Computed values

bare θ-TaN(0001), ending in Ta, surface Ta atom (bonded to H and 3 N, and to N and C of the adsorbate; level with the adsorbate-free surface's top heavy atom; one of 2 alike) beside reacted SiMe2(NMe2)2 (split into C4H12NSi (on Ta) and C2H6N (on Ta)), coverage 1.12 per nm² by PBEsol ΔSCF on r2SCAN+rVV10 geometries (remark: its lab check passed, but had no case like this; the surface is metastable, as it has a lower form; other products may be lower) => Ta 4f7/2 core-level shift with respect to the substrate line -0.46 eV